Computed values

Compound; Symmetry; System; Functional; Result
Al2C5Hf2Si2; R3m, rhombohedral; lead at the aluminum position (PbAl) (3-fold site), 1 in 8; HISS; electronic DOS in a window of about ±0.4 eV centered on the Fermi energy 0.131 states/eV per atom
CdHgZnS3; P21; (100) surface, 18.1 Å film; LDA; E_vac − E_CBM 4.86 eV
In2Ga2BAs5; Cm; (010) surface, 4.0 Å film; MACE-MPA-0 (machine-learned potential); E_surf 0.35 J m-2
AuCs3O (10-10) surface; P63/mmc, hexagonal; 13.4 Å film; HSE06; calculated smallest valence-to-conduction band gap at the same k-point 2.443 eV